Simulation summary

formula & space group & system & functional & calculated smallest direct gap [eV] & observed \\
\hline
MgZn2Te3 & Cm & +2% uniaxial strain along [100] & rev-vdW-DF2 & 1.145 & - \\
orthorhombic hafnium dioxide (HfO2) & Pca21, #29 & +2.4% biaxial strain in the (010) plane & GW (G0W0@PBE) & 6.146 & unstrained HfO2 (phase not stated): smallest direct gap 5.9 eV \\
tetragonal ordered AlAs0.5Sb0.5 & P-4m2, #115 & - & hybrid DFT (HSE06) & 1.438 & - \\
ZrPtS4 & P2/m & -3% biaxial strain in the (100) plane, other dimensions held & HSE06@PBE & 1.454 & - \\